Calculated properties

With HSE06, we obtain for the (010) surface of MgCdSe2 (space group Cm) (4.3 Å film) a calculated direct gap E_g,dir of 3.365 eV.
With HSE12, we obtain for CsRbTe3 (space group Cmc2_1, #36) a calculated direct gap E_g,dir of 1.643 eV.